| Formula | Symmetry | System | Functional | Remark | Result |
|---|---|---|---|---|---|
| monoclinic In₂Ga₃P₄As | Cm, #8 | (010) surface, film thickness 8.0 Å | HISS+SOC | - | E_vac − E_VBM 5.9 eV |
| monoclinic InAl₄P₂As₃ | Cm, #8 | neutral vacant As site (site 3 of 3), simulation box of 30 atoms | DFT-PBEsol | doubtful | computed largest eigenvalue gap in the neighborhood of the Fermi level 0.826 eV |